Computed values

r2SCAN+rVV10 predicts that low-BaSi$_2$O$_5$ (100) with a cubic MgAg (100) overlayer, fit 2 (remark: this method failed a lab check: work of separation) has an ideal work of separation of 0.464 J/m².
r2SCAN+rVV10 gives Pm-3m Ca3PN(100) on Pm-3m BaZrO3(100) an ideal work of separation of 1.87 J/m², a shortest nearest-neighbor distance across the interface of 1.92 Å and an interface dipole potential of 0.00967 eV.
r2SCAN+rVV10 gives Fm-3m Al(110) on I-42d ZnGeP2(101) (remark: this method failed a lab check: work of separation) an ideal work of separation of 1.31 J/m².
r2SCAN+rVV10 gives benitoite-type BaTiSi$_3$O$_9$ (11$\bar{2}$0) with a tetragonal TiAl$_3$ (101) overlayer (remark: this method failed a lab check: work of separation) an ideal work of separation of 1.45 J/m².
r2SCAN+rVV10 gives Pa-3 PtAs2(100) on Fd-3m ZnFe2O4(100) an ideal work of separation of 1.80 J/m², a shortest nearest-neighbor distance across the interface of 1.80 Å and an interface dipole potential of -1.60 eV.
r2SCAN+rVV10 predicts that anti-ThCr2Si2-type Gd$_2$BiO$_2$ (001) with an α-Al (100) overlayer, fit 4 has an ideal work of separation of 2.39 J/m², a shortest nearest-neighbor distance across the interface of 3.36 Å and a work function difference (Al minus Gd$_2$BiO$_2$) of 0.250 eV.
r2SCAN+rVV10 gives cubic RbI (100) with a cubic SiGe (110) overlayer an ideal work of separation of 0.238 J/m², a shortest nearest-neighbor distance across the interface of 2.65 Å and an interface dipole potential of 0.979 eV.
r2SCAN+rVV10 gives tetragonal BaS$_3$ (100) with a fcc Cu (100) overlayer, fit 3 (remark: this method failed a lab check: work of separation) an ideal work of separation of 1.90 J/m².
r2SCAN+rVV10 predicts that anosovite-type Ta$_3$N$_5$ (001) with an orthorhombic K$_2$Se$_3$ (100) overlayer has an ideal work of separation of 0.645 J/m², a shortest nearest-neighbor distance across the interface of 2.62 Å and an interface dipole potential of 0.703 eV.
r2SCAN+rVV10 predicts that rhombohedral InBO$_3$ (10$\bar{1}$1) with a face-centered cubic Ag (110) overlayer (remark: this method failed a lab check: work of separation) has an ideal work of separation of 0.989 J/m².
r2SCAN+rVV10 gives hexagonal MgB$_2$ (10$\bar{1}$0) with an orthorhombic NiSi (111) overlayer an ideal work of separation of 3.54 J/m², a shortest nearest-neighbor distance across the interface of 1.91 Å and a work function difference (NiSi minus MgB$_2$) of -0.180 eV.
r2SCAN+rVV10 predicts that P21/c Ag2SiS3(10-1) on P3m1 CuScS2(11-20) has an ideal work of separation of 0.597 J/m², a shortest nearest-neighbor distance across the interface of 2.21 Å and an interface dipole potential of 0.673 eV.